DFT results

compound  symmetry  case  functional  remark  magnetization M [μB/atom]
tetragonal MnFe3PtNi3  P4mm  -  r2SCAN  -  1.92
tetragonal YMn2Si2(100) surface  I4/mmm  7.7 Å film  vdW-DF-C09  -  0.76
monoclinic FeIr2Ni8  C2/m  -  HISS  -  1.10
tetragonal Cs2VF4(100) surface  I4/mmm  8.5 Å film  HSE06  not the ground state  0.43
Pt4Ag  -  (101)-oriented film, about 10 Å thick ({531} on the underlying cubic axes), with Ni for the outermost Pt  PBEsol  -  0.21
RbCo3O6  -  (010)-oriented film, about 13 Å thick (on the ordered crystal's own axes), with Ir for the outermost Co  r2SCAN  -  0.20
triclinic RuCo3Ni2Cu2  P-1  -  PBEsol  -  0.70
MnFe7  Cmmm  (010) surface, 7.9 Å film  PBEsol  -  2.15
monoclinic CoPdNi3(010) surface  Cm  6.4 Å film  HSE06  doubtful: the cells may be in different spin or electronic states, so their differences needn't come from the stated change  1.05
monoclinic Fe2Ir(110) surface  C2/m  5.3 Å film  LDA  -  2.18
monoclinic PtNi3(010) surface  C2/m  5.2 Å film  PBEsol  -  0.65
WRh2Co  -  (100)-oriented film, about 8 Å thick ({0001} on the underlying hexagonal axes), with Ir for the outermost Co  PBEsol  -  0.15
tetragonal Ti2Cu3  I4/mmm  -  r2SCAN+D3(BJ)-ATM  -  0.27
tetragonal FePt4Pd4  I4/mmm  -  HSE06  -  0.79
trigonal MnPd2O6  P-31m  2D slab, 1 layer  PBEsol+SOC  -  0.33
ErCoC  P42/mmc  -  r2SCAN  -  1.33